First-principles data

We ran r2SCAN on the (010) surface of KBiO2 in C2/c (against: water) and found that its ionization potential (semilocal DFT) is 3.94 eV and its EA (semi-local DFT) is 1.79 eV.

We ran r2SCAN+rVV10 on the MnSO7Se(0001) surface in P-3 and found that its ionization potential (semilocal DFT) is 9.73 eV and its EA (semi-local DFT) is 8.02 eV.

We ran r2SCAN+rVV10 on the LiCsO(100) surface in P21/c and found that its ionization potential (semilocal DFT) is 2.04 eV and its EA (semi-local DFT) is -1.19 eV.

When the HgHSF(100) surface in P21/m is calculated with r2SCAN+rVV10, the ionization potential (semilocal DFT) is 6.62 eV and the EA (semi-local DFT) is 3.64 eV.

When the ReW2VZr2O16(001) surface in P-1 is calculated with r2SCAN+rVV10, the ionization potential (semilocal DFT) is 8.89 eV and the EA (semi-local DFT) is 7.50 eV.

We ran r2SCAN+rVV10 on the LuKO2(0001) surface in R-3m and found that its ionization potential (semilocal DFT) is 1.09 eV and its EA (semi-local DFT) is -3.10 eV.

When the (110) surface of Cs4AuI3 in Im-3m (against: Si) is calculated with r2SCAN+rVV10, the ionization potential (semilocal DFT) is 4.83 eV and the EA (semi-local DFT) is 1.48 eV.

We ran r2SCAN+rVV10 on the (0001) surface of MgNiO3 in P-31c and found that its ionization potential (semilocal DFT) is 8.09 eV and its EA (semi-local DFT) is 6.78 eV.

When the Nb3InO8(010) surface in Cmcm (against: water) is calculated with r2SCAN (remark: the crystal distorts in a learned potential), the ionization potential (semilocal DFT) is 5.87 eV and the EA (semi-local DFT) is 4.06 eV.

When the (110) surface of Cs2Li2SeS in Pmma (atoms: as cut) is calculated with r2SCAN, the ionization potential (semilocal DFT) is 4.24 eV and the EA (semi-local DFT) is 1.33 eV.

We ran r2SCAN+rVV10 on the Pt4Na3KAs4S8(001) surface in P1 (against: InP) (remark: from the mean of two faces 0.4 eV apart) and found that its ionization potential (semilocal DFT) is 4.74 eV and its EA (semi-local DFT) is 2.91 eV.

When the (001) surface of Cs3Ba2TaO6 in C2/m is calculated with r2SCAN+rVV10 (remark: about 1.5 eV more on a face of like energy), the ionization potential (semilocal DFT) is 1.78 eV and the EA (semi-local DFT) is -0.97 eV.

We ran r2SCAN+rVV10 on the (010) surface plane of BaTaO2N (barium tantalum oxynitride) in Cmcm and found that its ionization potential (semilocal DFT) is 2.79 eV and its EA (semi-local DFT) is 1.50 eV.

We ran r2SCAN+rVV10 on the (01-12) surface of Ba4CaO5 in R-3m (remark: about 1.4 eV more on a face of like energy) and found that its ionization potential (semilocal DFT) is 2.16 eV and its EA (semi-local DFT) is -0.80 eV.

When the Al2CsSbTe2(001) surface in P42/mmc is calculated with r2SCAN+rVV10, the ionization potential (semilocal DFT) is 1.73 eV and the EA (semi-local DFT) is 0.40 eV.

We ran r2SCAN+rVV10 on the Au3ZnO4(0001) surface in R-3m (remark: a learned potential puts a cut that couldn't be used 0.35 J/m² lower) and found that its ionization potential (semilocal DFT) is 6.32 eV and its EA (semi-local DFT) is 5.66 eV.